1. tetragonal NiIn5 (I4/mcm), neutral Ni vacancy defect (Vac_Ni), cell size N_atoms = 24: LDA density of states within about 0.4 eV of the Fermi level 0.394 states/eV per atom
2. tetragonal TaAl (I4_1/amd), Ga on the Al site (Ga_Al), 1-in-18 replacement: r2SCAN lattice constant a 3.926 Å, lattice constant c 8.633 Å, mean distance from the doped site to its 12 nearest neighbours 2.873 Å, change in volume per atom -0.093 %
3. LiUO3 (R3c), (11-20) surface, 5.4 Å film: HSE06 net moment 0.20 μB/atom
4. Ca2PF (Pmmn), (010) surface, 4.2 Å film: HSE06 electron affinity 1.76 eV